DFT results

r2SCAN+U predicts that KCrF4 [Cmcm, #63] has a mean spins with what they induce (Cr) of 3 μB.
r2SCAN+U predicts that EuCd2I6 [R-3m, #166] has a mean spins with what they induce (Eu) of 6.97 μB.
r2SCAN predicts that ZrTi2Pd3 [P4/mmm, #123] has a mean spins with what they induce (Ti) of 0.77 μB.
r2SCAN+U gives NiMn3O8 [R-3m] a mean spins with what they induce (Mn) of 3 μB.
r2SCAN gives Sr2Cu2CoAlO7 [Ima2, #46] a mean spins with what they induce (Cu) of 0.73 μB and a mean spins with what they induce (Co) of 3.84 μB.
r2SCAN+U predicts that RbMnW2O8 [C2/m] has a mean spins with what they induce (Mn) of 4 μB.
r2SCAN+U gives AlNbVO6 [P42nm] a mean spins with what they induce (V) of 1 μB.
r2SCAN predicts that CrRh2Zn [P4/mmm, #123] has a mean spins with what they induce (Cr) of 2.54 μB.
r2SCAN+U predicts that CrMoO4 [Cmmm, #65] has a mean spins with what they induce (Cr) of 3 μB and a mean spins with what they induce (Mo) of 1 μB.
r2SCAN+U+rVV10 gives VO(OH)2 [C2/c, #15] a mean spins with what they induce (V) of 1 μB.
r2SCAN+rVV10 predicts that Cs2ReCl5F [I4mm, #107] has a mean spins with what they induce (Re) of 3 μB.
r2SCAN gives CoCr2Se4 [Fd-3m, #227] a mean spins with what they induce (Co) of 2.75 μB and a mean spins with what they induce (Cr) of 2.88 μB.
r2SCAN+rVV10 predicts that FeCH3PO3·H2O [P2_1, #4] has a mean spins with what they induce (Fe) of 4 μB.
r2SCAN gives Cs2NbF6 [P-3m1] a mean spins with what they induce (Nb) of 1 μB.
r2SCAN predicts that Gd(SO4)F [Pnma, #62] has a mean spins with what they induce (Gd) of 7 μB.
r2SCAN predicts that rhombohedral perovskite LaCuO3 (remark: With all its spins parallel, the crystal lies 90 meV per spin above this order in r2SCAN, which is far less than in the model. So its spins don't follow the model, and none of these values can be relied on) has a mean spins with what they induce (Cu) of 0.97 μB.
r2SCAN predicts that InCr3Te3 [P6_3/m, #176] has a mean spins with what they induce (Cr) of 3.53 μB.
r2SCAN predicts that Y2MnAlC [P4/mmm, #123] has a mean spins with what they induce (Mn) of 3.15 μB.
r2SCAN+U gives TlMn(BO3)2 [P-1, #2] a mean spins with what they induce (Mn) of 4 μB.
r2SCAN gives PbNiOsO6 [P312] a mean spins with what they induce (Ni) of 1.99 μB.
r2SCAN gives Ag4MnCl6F [F-43m] a mean spins with what they induce (Mn) of 3.99 μB.
r2SCAN gives K2TcF6 [P-3m1, #164] a mean spins with what they induce (Tc) of 3 μB.
r2SCAN gives AlVO3 [P-1, #2] a mean spins with what they induce (V) of 1.9 μB.
r2SCAN+U predicts that MnTaVO6 [P-31c] has a mean spins with what they induce (Mn) of 5 μB.